Computed values

compound & space group & system & theory & energy difference ΔE with respect to the P3 ordered configuration [meV per atom] \\
\hline
GeSi3O8 & P312 & P312 order with 38% unlike pairs & MACE-MPA-0 (machine-learned potential) & -0.590 \\